Calculated properties

## the reaction Ru(dmpd)2(g) + 3 H2(g) → Ru(s) + 7 C2H4(g), dmpd: 2,4-dimethylpentadienyl
ωB97M-V with measured sublimation enthalpies results
remark: this method missed its lab check
298 K reaction enthalpy: 1.84 eV

## the reaction MoHCp(CO)3(g) + 5/2 N2H4(g) → Mo(s) + 5 HCN(g) + 3 CO(g) + 11/2 H2(g)
CCSD(T) with measured sublimation enthalpies results
298 K reaction enthalpy: 4.21 eV

## reaction Rh(EtCp)(CO)2(g) + 37/4 O2(g) → Rh(s) + 7 CO2(g) + 2 CO(g) + 9/2 H2O(g)
CCSD(T) with measured sublimation enthalpies results
298 K reaction enthalpy: -40.17 eV

## reaction IrCl(CO)3(g) + 3/2 HCHO(g) → Ir(s) + 9/2 CO(g) + H2(g) + HCl(g)
ωB97M-V with measured sublimation enthalpies results
remark: this method missed its lab check
298 K reaction enthalpy: 1.08 eV